BeSnN2 (Pna21, No. 33)
functional: r²SCAN
h⁺ polaron eff. mass: 1.4 mₑ

Zn2TiON2 (Cmc21)
functional: r²SCAN
h⁺ polaron eff. mass: 2.6 mₑ

ordered PtSe0.25S0.75 (P-4m2, No. 115)
functional: r²SCAN
h⁺ polaron eff. mass: 0.90 mₑ

ZnInAlSe4 (I-4, No. 82)
functional: r2SCAN+rVV10 and r2SCAN
h⁺ polaron eff. mass: 0.88 mₑ

BaTm2S4 (Pnma)
functional: r2SCAN+rVV10 and r2SCAN
h⁺ polaron eff. mass: 1.5 mₑ

HgBeS2 (I-42d, No. 122)
functional: r²SCAN
h⁺ polaron eff. mass: 1.0 mₑ

BaSr2Hf2O7 (I4/mmm, No. 139)
functional: r²SCAN
h⁺ polaron eff. mass: 7.7 mₑ

BaNb2N4 (Cc, No. 9)
functional: r²SCAN
h⁺ polaron eff. mass: 7.5 mₑ

Sr4SbAsO (I4mm)
functional: r2SCAN+rVV10 and r2SCAN
h⁺ polaron eff. mass: 0.74 mₑ

CaY2Te4 (P2/m, No. 10)
functional: r2SCAN+rVV10 and r2SCAN
h⁺ polaron eff. mass: 0.59 mₑ

BaSm2Se4 (Pnma, No. 62)
functional: r2SCAN+rVV10 and r2SCAN
h⁺ polaron eff. mass: 1.3 mₑ

CdZnO2 (P3m1)
functional: r²SCAN
h⁺ polaron eff. mass: 3.0 mₑ

ordered BeTe0.5S0.5 (I-42d, No. 122)
functional: r²SCAN
h⁺ polaron eff. mass: 0.93 mₑ

AgRhSnS4 (Imma, No. 74)
functional: r²SCAN
h⁺ polaron eff. mass: 1.0 mₑ

chalcopyrite silver gallium selenide (I-42d, No. 122)
functional: r²SCAN
h⁺ polaron eff. mass: 0.42 mₑ

zinc selenide (P63mc, No. 186)
functional: r²SCAN
h⁺ polaron eff. mass: 1.2 mₑ